Computed values

Al3ZnBa (space group I4mm, no. 107)
functional: r²SCAN
shear modulus: 38 GPa
Young's modulus: 93 GPa

ZnKSb (space group P63/mmc, no. 194)
functional: r²SCAN+rVV10
shear modulus: 22 GPa
Young's modulus: 54 GPa

KCdAs (space group P63/mmc)
functional: r²SCAN+rVV10
shear modulus: 21 GPa
Young's modulus: 52 GPa

ScLiCs2I6 (space group Fm-3m, no. 225)
functional: r²SCAN+rVV10
shear modulus: 11 GPa
Young's modulus: 27 GPa

InMg2AgS4 (space group Pmn21, no. 31)
functional: r²SCAN
shear modulus: 18 GPa
Young's modulus: 48 GPa

ZnKAs (space group P63/mmc, no. 194)
functional: r²SCAN+rVV10
shear modulus: 28 GPa
Young's modulus: 67 GPa